First-principles data

formula; symmetry; system; functional; remark; result
hydroxylated α-cristobalite SiO2(101) (single silanols, 4.9 OH/nm²); -; "O atom (in C2H7HfO2; bonded to C and Hf; accepting an H bond from O; one of 2 alike) of the adsorbed product of the step O-Hf(OMe)3* → O-HfH(OMe)2* + H2C=O (earlier: Hf(OMe)4 monomer binds at O-H and loses OMe as MeOH), areal coverage of 0.61 per square nanometer"; r²SCAN ΔSCF on r²SCAN+rVV10 geometries; "its lab check passed, but had no case like this; the product may have lower forms"; "O 1s core-level binding energy (CLBE, from the surface's pre-adsorption vacuum level, aligned to one measured peak) 537.13 eV; oxygen 1s core-electron binding energy shift (ΔCEBE) from the same level in the substrate -0.85 eV; O 1s initial-state shift vs. the substrate line -0.42 eV; core-hole screening contribution to the O 1s BE shift relative to the substrate signal -0.43 eV"
antiparallel HfS2/GaS heterobilayer with AbbA CbA stacking (HfS2 on top); -; atomic planes listed from the bottom, A/B/C for anions, layers strained to share one in-plane unit cell; r²SCAN+rVV10; not checked against measurements; "sliding energy relative to the AbbA BaC registry -10.35 meV per unit cell; interlayer gap Δz between the interfacial atomic planes 3.078 Å; out-of-plane potential difference (top minus bottom, in vacuum) -29.3 mV; rigid-layer shear mode frequency 16.7 1/cm; layer-breathing phonon frequency with the layers treated as rigid 30.6 1/cm; interlayer electron transfer (bottom to top) 0.53 ×10¹² cm⁻²"
gaseous butylamine (BuNH2); -; C atom (bonded to 3 H and C), in the isolated-molecule limit; r²SCAN on r²SCAN+rVV10 geometries; -; "C Bader charge (ground state) 0.06 e; final-state partial charge on C from Bader analysis, including the charge of the core hole -1.09 e"
In-Ga-Zn oxide (amorphous, 10:1:1 metal atomic ratio); -; "O atom (of a hydroxyl; neighbours In at 2.24 Å (which has 5 O), In at 2.29 Å (6 O), In at 2.34 Å (6 O); H at 0.974 Å; 0.97 Å from the defect) at interstitial H (charge +1; as a hydroxyl; nearest metals In at 2.6 Å, In at 2.7 Å, In at 2.8 Å, Ga at 3.0 Å and In at 3.2 Å)"; r²SCAN ΔSCF; "a learned potential made the glass; without the cell's charged background, about 0.2 eV higher per unit of positive charge"; E_B(O 1s) − ⟨E_B(O 1s, defect-free film)⟩ 2.32 eV
4H-SiC; P63mc; Ti on Si's site next to interstitial N, 4H polytype, charge -1, Cs symmetry, local vibrational mode: the 3rd highest of 4, mostly of atoms other than the defect's N; PBEsol at r²SCAN's lattice; -; harmonic vibrational wavenumber 988 1/cm
a-InZnO (In:Zn = 1:3); -; "O atom (bonded to 1 In and 3 Zn; 3.78 Å from the defect) at interstitial H (charge +1; as a hydroxyl; nearest metals Zn at 2.3 Å, In at 2.7 Å, Zn at 2.7 Å, Zn at 2.8 Å and In at 2.8 Å)"; LAK on r²SCAN geometries; "such values missed their lab check; a learned potential made the glass"; ¹⁷O C_Q -1.41 MHz
aqueous conversion of [Hf(C4H3O6)(OH)2(H2O)]⁻ (distorted octahedral, singlet, ligand bound by 1 alcohol O and 2 carboxyl O, protonated at alcohol O) to [Hf(C4H4O6)(OH)3]⁻ (octahedral, singlet, ligand bound by 1 alcohol OH and 2 carboxyl O, protonated at alcohol O and coordinated alcohol O); -; "balanced by liquid water; ligand, in any protonation state: L-tartrate"; PBE0-D3(BJ)/SMD//B3LYP-D4 with no outer waters; not checked against measurements; standard Gibbs free energy change at 25 °C 4.6 kJ/mol
V5SiB2; I4/mcm, No. 140; r2SCAN-optimized geometry; PBEsol + Boltzmann transport with a constant relaxation time; the same calculation in r2SCAN missed its lab check on Hall coefficients for a constant mean free path; "weak-field ordinary Hall coefficient at 295 K with the magnetic field along the a axis 3.88 ×10⁻¹⁰ m³/C; ordinary Hall coefficient R_0 in the low-field limit (T = 295 K, H ∥ c, negative for electrons) 6.84 ×10⁻¹⁰ m³/C; ordinary R_H at 295 K (low-field limit, directional average, negative if electron-like) 4.87 ×10⁻¹⁰ m³/C"
CH2NC(CH3)NC* dissociation to CHNC(CH3)NC* + H* at the (111) surface of nickel; -; -; harmonic transition-state theory on RPBE//rev-vdW-DF2; -; "log10(k_1/s⁻¹), forward step, T = 200 °C 7.2; log10(k_1/s⁻¹), forward step, T = 300 °C 8.3; log10(k_1/s⁻¹), forward step, T = 400 °C 9.0; log₁₀(k_−1/s⁻¹), reverse step, per site with θ = 1 for each reacting adsorbate, T = 300 °C 7.0"
amorphous Ta2O5 with 4.7 OH per nm²; -; acetic acid adsorbed, 1.27 nm² cell; rev-vdW-DF2//r²SCAN+rVV10; "not checked against measurements; one patch of a glass that a learned potential made; the slab has a lower form"; E_ads of the molecule (negative = bound) -1.42 eV
a-Al2O3 slab with 7.2 surface OH per nm²; -; "reaction C8H17S* → C8H16 + SH* at a full inhibitor layer of 1-octanethiol (bound by OctSH + OH* → C8H17S* + H2O; 4.5 per nm²), lateral cell area: 1.11 nm²"; transition-state theory on HSE06-D3(BJ)//r²SCAN+rVV10; "r2SCAN+rVV10 missed its lab check on layers' densities and losses; one patch of a glass that a learned potential made; the slab has a lower form; with estimated vibrations"; log10 of the first-order rate constant of the forward reaction in s⁻¹ at 250 °C -8.2
Ti; P6_3/mmc, No. 194; substitutional tungsten atom (W_Ti); PBEsol on r²SCAN geometries; not checked against measurements; E_sol(W) vs. bulk W 0.74 eV
clean (10-10) surface of ruthenium; -; etch step CCl4(g) → CCl (on 3 Ru) + 3 Cl (each on 2 Ru) (CCl4 breaking its C-Cl bond), lateral cell area of 0.92 nm²; r²SCAN+rVV10; "not checked against measurements; no saddle was found; r2SCAN+rVV10's magnetism here may be an artefact; the barrier from the intact adsorbed state is unknown"; reaction barrier with respect to the path's starting point 0.00 eV
Si_B–V_N complex in free-standing monolayer h-BN; -; -; rev-vdW-DF2; such values missed their lab check; "ε(+/2+) − E_v -1.67 eV; (+2/+1) charge transition level relative to the vacuum level -7.64 eV; ε(0/+) − E_v 0.33 eV; (+1/0) charge transition level relative to the vacuum level -5.65 eV; ε(-/0) − E_v 4.00 eV; (0/-1) charge transition level relative to the vacuum level -1.97 eV"
gaseous Zr(NEt2)4; -; -; PBE0-D3(BJ); -; "shortest Zr-N distance, centre to ligand 2.055 Å; longest Zr–N distance from central atom to ligand 2.067 Å; IAO partial charge of the central Zr atom 1.35 e; atoms-in-molecules (AIM) charge of the central Zr atom 2.39 e"
gaseous RuS; -; name: ruthenium monosulfide; ωB97M-V without VV10//ωB97X-D3(BJ); not checked against measurements; mean static electronic polarizability ⟨α⟩ 9.37 Å3
hydrogenated amorphous silicon carbonitride (SiCN:H) with 39% H (modelled as Si36N22C28H54); -; reaction Si-H + HF → Si-F + H2 of one molecule with one Si-H bond, at one 1.49 Å bond picked as typical, with the attacked Si bonded to 1 H and 3 C, and the leaving H to 1 Si; rev-vdW-DF2 on r²SCAN+rVV10 geometries; "not checked against measurements; the glass is a bond-switching model"; ΔE(free molecule + empty glass → pre-reaction complex) -0.34 eV
aqueous [AuI2]⁻; -; linear, singlet; ωB97M-V/SMD//B3LYP-D4 with no outer waters; -; "E(HOMO) -8.455 eV; LUMO eigenvalue (state may have diffuse character) 0.730 eV; gas-to-solution transfer energy (continuum solvent model) -175.9 kJ/mol; μ (center-of-mass origin) 0.01 D"
amorphous In2O3; -; "In atom (bonded to 4 O; to 5 O without the defect; 2.75 Å from the defect) at an O vacancy holding two H (charge +2; as one H on metal and a hydroxyl; the missing O was bonded to 4 In; nearest metals In at 2.0 Å, In at 2.1 Å, In at 2.7 Å, In at 2.8 Å and In at 3.8 Å)"; r2SCAN; "not checked against measurements; a learned potential made the glass; without the cell's charged background, about 0.2 eV higher per unit of positive charge; with the core hole its sign may differ"; "In 1s binding energy shift in the initial-state approximation, relative to the In mean in the pristine film 0.46 eV; initial-state In 1s core-level binding energy shift relative to the same atom in the defect-free structure 0.07 eV"
antiferroelectric ZrPbO3; -; cadmium substituting for lead (Cd_Pb), 4h lattice site, first shell of 8 O atoms, mean neighbour separation 2.73 Å; r2SCAN; this charge state isn't settled; "r_min(Cd–O), charge state q = +1 2.25 Å; off-centre displacement of the Cd atom at charge +1 0.26 Å; r_min(Cd–O), charge state q = 0 2.25 Å; off-centre displacement of the Cd atom at charge 0 0.25 Å; r_min(Cd–O), charge state q = -2 2.79 Å; off-centre displacement of the Cd atom at charge -2 0.42 Å"
A15 IrMo3; -; -; TASK; "not checked against measurements; the lattice has imaginary phonons at 295 K in one or more functionals"; "Fermi surface area (both spin channels included) 34.2 Å⁻²; mean Fermi velocity v_F 3.86 ×10⁵ m/s; density of states at the Fermi level 1.04 states/(eV atom)"
In-Ga-Zn oxide (amorphous, 2:1:3 metal atomic ratio); -; "O atom (bonded to 2 In and 2 Zn; 2.78 Å from the defect) at an O vacancy (charge 0; the missing O was bonded to 1 In and 2 Zn; nearest metals In at 1.2 Å, Zn at 2.3 Å, Zn at 2.4 Å, In at 3.0 Å and Zn at 3.1 Å)"; r2SCAN; "such values missed their lab check; a learned potential made the glass; includes a lasting rearrangement of the glass"; "¹⁷O C_Q 3.12 MHz; quadrupole asymmetry parameter η 0.66"
N on O's site in amorphous In-Ga oxide (In:Ga = 2:1); -; at an O site originally bonded to Ga at 1.83 Å, In at 2.03 Å, In at 2.11 Å; HISS; "a learned potential made the glass; not checked against measurements, and a related check on crystals missed; a single hole may be bound too weakly; one site in one model"; effective two-electron correlation energy (U_eff) 0.27 eV
bare Mo(110) versus β-Si3N4(0001) with 6.0 OH and 6.0 NH per nm²; -; "initial uptake of MoCl5 after the inhibitor ethanol (100 Pa; a full layer wherever it stays), precursor at 10 Pa"; transition-state theory on optB88-vdW//r²SCAN+rVV10 (no better than guessing on published processes); "r2SCAN+rVV10 missed its lab check on sticking probabilities; first steps on ideal surfaces, not a film's selectivity; the limits are for a further step that takes 1 s or no time; the slab has a lower form; this approach missed its lab check on selectivity; uptake on Mo(110) is rough; uptake on hydroxylated Si3N4 may be too high"; "lower limit of the base-10 logarithm of the rate of uptake on Mo(110) relative to that on hydroxylated Si3N4 at 250 °C 0.0; upper-bound estimate of the decadic logarithm of the uptake-rate ratio of Mo(110) to hydroxylated Si3N4 at 250 °C 4.1"
Mg segregated at the Σ5 (210)[001] symmetric tilt grain boundary in fcc Ir; -; area per solute atom of 0.83 nm²; r2SCAN; this method missed its lab check; impurity segregation energy from substitutional solution in bulk iridium, energetically most favourable site (negative if bound) -0.52 eV
perovskite compound LaAlO3; -; epitaxial (111) film, -2% in-plane biaxial strain, C2/m symmetry, axes a_pc ≤ b_pc ≤ c_pc; LDA; not checked against measurements; "length of lattice vector a 3.704 Å; b 3.717 Å; lattice constant c 3.718 Å; volume per formula unit 51.16 Å3; avg. ∠M–X–M (X = anion linking MX₆ octahedra) 170.2 degrees; maximum lattice angle deviation from 90° 1.4 degrees"
polar orthorhombic (Pca21) Hf0.5Zr0.5O2 with Gd on 6.25% of the cation sites and compensating vacancies on 1.56% of the O sites; -; (111) film at +2% biaxial strain, one quasi-random Hf15Zr15Gd2O63 cell, single domain, axis 1 the long one and 3 along the polarization as counted from fluorite; LDA; not checked against measurements; "elastic constant C11 338 GPa; elastic constant C22 373 GPa; elastic constant C33 367 GPa; elastic constant C23 119 GPa; elastic constant C13 104 GPa; elastic constant C12 130 GPa"
InGaZnO4 quenched into the amorphous state at 3 K ps⁻¹; -; "O atom (neighbours Ga at 1.80 Å (which has 3 O), Ga at 1.83 Å (4 O), Zn at 2.00 Å (4 O); 2.49 Å from the defect) at an O vacancy (charge +1; the missing O was bonded to 3 Ga; nearest metals Ga at 1.8 Å, Ga at 2.0 Å, Ga at 2.4 Å, Ga at 2.8 Å and Zn at 3.4 Å)"; HSE06 on r²SCAN geometries; "not checked against measurements; a learned potential made the glass; this form is never the stable one in HSE06"; "¹⁷O isotropic hyperfine coupling constant -35.9 MHz; ¹⁷O hyperfine principal value (smallest in magnitude) -22.8 MHz; intermediate-magnitude principal value of the ¹⁷O hyperfine tensor -23.6 MHz; ¹⁷O hyperfine tensor eigenvalue of greatest magnitude -61.3 MHz"
anatase TiO2 co-doped with 1 Gd on Ti and 1 F on O sites per 8 formula units; -; lowest in energy of the configurations sampled, Cm structure relaxed to zero stress, undistorted anatase axes a ≤ b; r²SCAN+rVV10; "not checked against measurements; the cell is polar, so this may be a frozen ferroelectric's response; includes local shifts around the defects"; ionic polarisation (point-charge model, formal valences) 5.6 μC/cm²
the reaction HCOOH* → HCOO* + H* on Co(0001); -; -; harmonic transition-state theory on RPBE//rev-vdW-DF2; -; "log10(k_1/s⁻¹), forward step, T = 200 °C 10.0; log10(k_1/s⁻¹), forward step, T = 300 °C 10.6; log10(k_1/s⁻¹), forward step, T = 400 °C 11.0; log₁₀(k_−1/s⁻¹), reverse step, per site with θ = 1 for each reacting adsorbate, T = 300 °C 5.2; log10 of the reactive sticking probability at 300 °C -5.7"
Pt-Ga compound Pt3Ga7; Im-3m, No. 229; r2SCAN-optimized geometry; LAK + Boltzmann transport with a constant mean free path; not checked against measurements; "orbital contribution to the transverse MR ratio (3-axis avg., B·λ = 100 T·nm) 3.9 %; orbital contribution to the transverse MR ratio (3-axis avg., B·λ = 1000 T·nm) 63 %; orbital LMR at B × MFP = 100 T nm (mean of three axes) 2.3 %; orbital LMR at B × MFP = 1000 T nm (mean of three axes) 34 %"
PtSi (platinum silicide); Pnma, No. 62; free-standing 1.03 nm diameter [010] nanowire, wire stoichiometry Pt10Si10, 20 atoms in the 1D unit cell, temperature 300 K, axial current flow; PBEsol on rescaled r²SCAN geometries; not checked against measurements; "ballistic conductance at E − E_F = -0.2 eV 5.47 G₀; ballistic conductance at E − E_F = -0.1 eV 4.99 G₀; ballistic conductance at E − E_F = +0.1 eV 6.07 G₀; ballistic conductance at E − E_F = +0.2 eV 6.24 G₀"